DFT results

crystal; symmetry; system; functional; remark; result
step Si2Cl6* → SiCl2SiCl3* + Cl* on EtCp-precovered CoSi(100) (Co/Si termination, 1.9 EtCp nm⁻²); -; periodic surface cell of 1.56 square nanometres; r2SCAN+rVV10//rev-vdW-DF2; "the same calculation in rev-vdW-DF2 missed its lab check on clean surfaces' barriers; the slab's lower magnetic state isn't used"; "activation energy from the adsorbed reactant 0.15 eV; transition-state energy referenced to the vapour-phase reactant -1.34 eV"
boron ingress at the Co/Si-terminated (110) face of CoSi2; -; B areal density 1.2 nm⁻², from the energetically preferred site in the top 2.15 Å to that 2.15–4.3 Å below the surface; RPBE + harmonic transition-state theory on rescaled rev-vdW-DF2 geometries and vibrations; "not checked against measurements; a host atom moved far off its site; a lower route may have been missed; the saddle leads to a state with a displaced host atom"; "base-10 logarithm of the rate constant in s⁻¹ at 200 °C -3.2; base-10 logarithm of the rate constant in s⁻¹ at 300 °C -0.4; base-10 logarithm of the rate constant in s⁻¹ at 400 °C 1.6"
WO3; P2_1/c; strontium substituting for tungsten; r2SCAN with HSE06 band edges; -; "highest stable charge state 4 e; lowest stable defect charge state -4 e"
transformation of HOCl plus Si(GeH3)4 into HCl plus Si(GeH3)3(OGeH3) under aqueous conditions; -; undissociated species, c = 1 mol/L, pure H2O as implicit solvent only; r2SCAN-D4/SMD//B3LYP-D4; checked against only a few measurements; Gibbs free energy of reaction at 25 °C -307.5 kJ mol⁻¹
MFM capacitor at V = 0 (film: Pca21 Hf0.5Zr0.5O2 (001), both electrodes: Mo (110)); -; 8 cation planes thick, ordered alloy, bcc Mo strained to fit the film, abrupt single-domain model, polarization counted from cubic fluorite, with W in place of the metal of the electrode's first plane at its top interface, polarized away from the top interface, planes counted from the interface that the polarization points away from; r2SCAN+rVV10; not checked against measurements; "out-of-plane polar displacement of cations relative to anions in cation layer 2 0.28 angstrom; out-of-plane polar displacement of cations relative to anions in cation layer 3 0.29 angstrom; out-of-plane polar displacement of cations relative to anions in cation layer 4 0.29 angstrom; out-of-plane polar displacement of cations relative to anions in cation layer 5 0.29 angstrom; out-of-plane polar displacement of cations relative to anions in cation layer 6 0.30 angstrom; out-of-plane polar displacement of cations relative to anions in cation layer 7 0.29 angstrom"
α-cristobalite SiO2(101) with 4.9 single silanols per nm²; -; "band of the bend of OH bonded to Hf (the higher in wavenumber of 2 such; one mode per cell) at the reacting site after the step O-Hf(NEtMe)(OH)2* + H2O → O-Hf(OH)3* + HNEtMe (earlier: Hf(NEtMe)4 binds at O-H and loses NEtMe as HNEtMe, then H2O replaces the grafted group's NEtMe with OH, releasing HNEtMe (twice)), 1.6 nm² cell"; rev-vdW-DF2; "such values missed their lab check in r2SCAN+rVV10; the product may have lower forms; less sure, as it couples to atoms that were held"; band position (harmonic approximation) 738 1/cm
Si; -; germanium substitutional paired with a selenium substitutional, net spin moment: 1 μB for charge +1, 0 μB for charge 0; r2SCAN meta-GGA; "from an extrapolated curve; such barriers missed their lab check, and real ones can be far lower"; classical barrier for electron capture at charge state +1 (configuration-coordinate diagram) 0.72 eV
N dangling bond (two Si back-bonds) carrying added H in the interface region of Si3N4 on polar GaN; -; 5.4 Å into amorphous Si3N4 from interface 1 (Ga face, (0001), of GaN); HISS; "one site in one model; shallow levels aren't counted; a lower structure may be missing; a form with H as a separate proton is probably lower"; charge state stable throughout the band gap of GaN 0.00 e
the aqueous equilibrium [Ti(PO4)(OH)3(H2O)]²⁻ + H3PO4 ⇌ [Ti(HPO4)2(OH)2(H2O)]²⁻ + H2O; -; ligand, in any protonation state: phosphate; LC-ωPBE-D3(BJ)/SMD//B3LYP-D4 with no outer waters; not checked against measurements, and ωB97M-V/SMD's mean absolute error on binding constants is 9.3 log units; log K at 25 °C 14.2
amorphous mixed oxide of indium, gallium and zinc in the atomic proportions 5:1:6; -; "O atom (bonded to 1 In and 3 Zn; 3.45 Å from the defect) at an O vacancy holding one H (charge +1; as H on metal; the missing O was bonded to 3 In; nearest metals In at 2.1 Å, In at 2.3 Å, In at 2.5 Å, Zn at 3.4 Å and In at 3.5 Å)"; r2SCAN meta-GGA; "not checked against measurements; a learned potential made the glass; without the cell's charged background, about 0.2 eV higher per unit of positive charge; with the core hole its sign may differ"; "initial-state contribution to the O 1s binding energy shift from the average over O atoms in the defect-free film 0.34 eV; initial-state O 1s core-level binding energy shift relative to the same atom in the defect-free structure 0.15 eV"
ZrO2:(Zn,W) in the polar Pca2₁ phase, on 6.25% and 6.25% of cation sites respectively; -; zero external stress, one special quasi-random Zr28Zn2W2O64 cell, domain-wall-free switching with interchange of the spacer and polar layers; r2SCAN meta-GGA; "not checked against measurements; another path to the same state is lower"; polarisation switching barrier 43.3 meV per formula unit
monoclinic HfO2; P21/c; S on O's site next to interstitial Cu, charge +2, spin 1/2, on the O site with 3 Hf at a mean 2.08 Å, about C1 symmetry, nucleus: O with 1 Cu at 1.95 Å and 3 Hf at 2.14 to 2.18 Å, 1.95 Å from the atom with the most spin; r2SCAN on HSE06 geometries; in a test radical the isotropic part was over 25% off the all-electron value; "isotropic ¹⁷O hyperfine constant A_iso -33.1 MHz; anisotropic ¹⁷O hyperfine coupling constant b (A∥ = a + 2b) -16.2 MHz"